Simulation summary

M-YTaO4, tantalum vacancy (V_Ta) by HSE06 (remark: further charges may be stable) => ε(2+/+) − Ev 1.21 eV, Ec − ε(2+/+) 4.50 eV, ε(+/0) − Ev 1.30 eV, donor ionization energy (+/0) 4.41 eV, acceptor ionization energy (0/-) 2.14 eV, Ec − ε(0/-) 3.58 eV
Al7 B1 N8 in Cm, #8, phosphorus at an interstitial site (P_i) by r2SCAN with HSE06 band edges => ε(+/0) − Ev 3.04 eV, donor ionization energy (+/0) 2.05 eV, acceptor ionization energy (0/-) 3.34 eV, Ec − ε(0/-) 1.74 eV, ε(-/3-) − Ev 4.22 eV, Ec − ε(-/3-) 0.86 eV
YAP (YAlO3), silicon substitutional on aluminum (Si_Al) by HSE06 => ε(+/3-) − Ev 6.50 eV, Ec − ε(+/3-) 0.93 eV
Ba1 O9 Si4 in P321, #150, chromium substitutional on silicon (Cr_Si), site 6g at 0.15 0.66 0.41 by r2SCAN with HSE06 band edges => ε(2+/+) − Ev 0.40 eV, Ec − ε(2+/+) 6.05 eV, ε(+/0) − Ev 1.89 eV, donor ionization energy (+/0) 4.56 eV, acceptor ionization energy (0/-) 3.70 eV, Ec − ε(0/-) 2.75 eV
monoclinic ZrO2 in P21/c, C on O's site next to Y on Zr's site by HSE06 => ε(-/3-) − Ev 3.37 eV, Ec − ε(-/3-) 1.84 eV
Ag1 Cu1 Hg1 Se4 Si1 in I-4, #82, hydrogen at an interstitial site (H_i) by HSE06 => ε(+/0) − Ev 0.85 eV, donor ionization energy (+/0) 0.00 eV
Mo2 S3 Se1 in P3m1, #156, sulfur vacancy (V_S), site 1b at 1/3 2/3 0.88 by DD-RSH-CAM => acceptor ionization energy (0/-) 0.72 eV, Ec − ε(0/-) 0.48 eV
wurtzite GaN in P63mc, As on N's site next to Sc on Ga's site by HSE06 => ε(2+/+) − Ev 0.04 eV, Ec − ε(2+/+) 3.16 eV, ε(+/0) − Ev 0.50 eV, donor ionization energy (+/0) 2.69 eV
Ba1 Ca5 Te6 in C2/m, #12, tellurium interstitial (Te_i) by r2SCAN+rVV10 with HSE06 band edges => ε(+/0) − Ev 0.19 eV, donor ionization energy (+/0) 2.07 eV
Ca1 Mg1 O6 Si2 in C2/c, #15, aluminum substitutional on magnesium (Al_Mg) by HSE06 => ε(+/-) − Ev 5.44 eV, Ec − ε(+/-) 1.07 eV
AgCuZnSiTe4 in I-4, N on Te's site by r2SCAN+rVV10 with HSE06 band edges => acceptor ionization energy (0/-) 0.04 eV, Ec − ε(0/-) 0.94 eV
alpha-V2O5, molybdenum substitutional on vanadium (Mo_V) by HSE06 (remark: further charges may be stable) => ε(+/0) − Ev 2.41 eV, donor ionization energy (+/0) 0.85 eV
antifluorite Li2O, oxygen interstitial (O_i) by r2SCAN with HSE06 band edges => ε(+/0) − Ev 0.89 eV, donor ionization energy (+/0) 5.77 eV, acceptor ionization energy (0/-) 3.38 eV, Ec − ε(0/-) 3.28 eV, ε(-/2-) − Ev 3.82 eV, Ec − ε(-/2-) 2.84 eV
MgCdSe2 in R3m, Mg vacancy by HSE06 (remark: further charges may be stable) => ε(2+/0) − Ev 0.73 eV, Ec − ε(2+/0) 1.58 eV, ε(0/2-) − Ev 0.91 eV, Ec − ε(0/2-) 1.40 eV
Cu3P4S3Br3 in Pnma, Se on Br's site, site 8d at 0.2 0.05 0.84 by HSE06 => acceptor ionization energy (0/-) 1.22 eV, Ec − ε(0/-) 1.49 eV
ferroelectric LiTaO3 in R3c, Mo on Li's site by HSE06 (remark: further charges may be stable) => ε(2+/+) − Ev 4.28 eV, Ec − ε(2+/+) 1.13 eV, ε(+/-) − Ev 4.50 eV, Ec − ε(+/-) 0.90 eV